Computed values

Hf(OiPr)4 adsorbed on Ru(0001), with a full layer of H in fcc hollows, coverage 0.63 per nm², intact; r²SCAN+rVV10; sum of the net atomic Bader charges over the adsorbate: 0.01 e; adsorbate-induced work-function shift, Δφ: -0.78 eV
CHC on Si-terminated NbSi$_{2}$(10$\bar{1}$2); rev-vdW-DF2; Bader net charge Q$_{ads}$: -2.32 e; work function shift on adsorption at 1 adsorbate per 1.53 nm²: -0.09 eV; highest-frequency harmonic mode of the adsorbate: 2996 1/cm
(CH3)2NNH2 adsorbed on F-precovered Ir(111) with 9.7 F atoms per nm², slab area 1.03 × 10⁻¹⁴ cm² per cell; rev-vdW-DF2; Bader net charge Q$_{ads}$: 0.59 e; ΔWF on adsorption: -1.77 eV; highest-frequency harmonic mode of the adsorbate: 3137 1/cm
nitrogen adatom on CN-precovered rhodium (111) (2.0 × 10¹⁴ CN per cm²), cell cross-section 1.01 nm^2; rev-vdW-DF2; Bader net charge Q$_{ads}$: -0.67 e; ΔWF on adsorption: 0.09 eV; highest-frequency harmonic mode of the adsorbate: 525 1/cm
SiH adsorbed on Si-terminated IrSi(011) (axes b < a < c); rev-vdW-DF2; Bader net charge Q$_{ads}$: 0.69 e; work function shift on adsorption at 1 adsorbate per 1.57 nm²: -0.11 eV; highest-frequency harmonic mode of the adsorbate: 2098 1/cm
RuCl(CO)$_{3}$ on Al-terminated RuAl(100); rev-vdW-DF2 (remark: some starts fell apart, so it may be short-lived); Bader net charge Q$_{ads}$: -3.12 e; work function shift on adsorption at 1 adsorbate per 1.07 nm²: 1.21 eV; highest-frequency harmonic mode of the adsorbate: 2007 1/cm
H$_{2}$O/Si(100)-(2×1)-Br (one Br bonded to each dimer atom), associative (non-dissociative) adsorption at 0.85 nm⁻²; r²SCAN+rVV10; sum of the net atomic Bader charges over the adsorbate: -0.04 e; ΔE$_{vac}$ on adsorption: -0.19 eV
CoCp(CO)2 adsorbed on bare monoclinic HfO2(-111), associative (non-dissociative) adsorption at 0.76 nm⁻²; r²SCAN+rVV10; sum of the net atomic Bader charges over the adsorbate: -0.10 e; ΔE$_{vac}$ on adsorption: -0.28 eV
SiH3(NMe2) adsorbed on amorphous Si2N2O with 1.7 NH2, 3.4 OH and 3.4 NH per nm², associative (non-dissociative) adsorption at 0.85 nm⁻²; r²SCAN+rVV10 (remark: one small patch, and a learned potential made the glass; the surface is metastable, as it has a lower form); sum of the net atomic Bader charges over the adsorbate: 0.03 e; ΔE$_{vac}$ on adsorption: -0.19 eV
MeNH2 adsorbed on bare NiAl(110), associative (non-dissociative) adsorption at 1.08 nm⁻²; r²SCAN+rVV10; sum of the net atomic Bader charges over the adsorbate: -0.06 e; adsorbate-induced work-function shift, Δφ: -1.14 eV
SiHCl$_{2}$/CoSi(100) with mixed Co/Si termination; rev-vdW-DF2; Bader net charge Q$_{ads}$: -0.15 e; work function shift on adsorption at 1 adsorbate per 1.17 nm²: 0.18 eV; highest-frequency harmonic mode of the adsorbate: 1649 1/cm
3-hexyne adsorbed on amorphous SiO2 with 4.1 Si-CH3 per nm², coverage 0.69 per nm², intact; r²SCAN+rVV10 (remark: one small patch, and a learned potential made the glass; at best metastable, as a reacted form is lower in r2SCAN+rVV10); sum of the net atomic Bader charges over the adsorbate: 0.01 e; ΔE$_{vac}$ on adsorption: 0.04 eV
benzotriazole adsorbed on bare cubic TaN(100), distorted, associative (non-dissociative) adsorption at 0.65 nm⁻²; r²SCAN+rVV10 (remark: the thin slab distorts; the surface is metastable, as it has a lower form); sum of the net atomic Bader charges over the adsorbate: -1.05 e; adsorbate-induced work-function shift, Δφ: -0.04 eV
SiHCH$_{3}$ on Co(0001); rev-vdW-DF2; Bader net charge Q$_{ads}$: 0.33 e; work function shift on adsorption at 1 adsorbate per 0.85 nm²: -0.71 eV; highest-frequency harmonic mode of the adsorbate: 3035 1/cm
Zr(NMe2)4 adsorbed on a free monolayer of MoS2, associative (non-dissociative) adsorption at 0.72 nm⁻²; r²SCAN+rVV10; sum of the net atomic Bader charges over the adsorbate: 0.12 e; ΔE$_{vac}$ on adsorption: -0.34 eV
NMe3 adsorbed on bare Cu2O(111), associative (non-dissociative) adsorption at 0.81 nm⁻²; r²SCAN+rVV10; sum of the net atomic Bader charges over the adsorbate: 0.13 e; ΔE$_{vac}$ on adsorption: -0.93 eV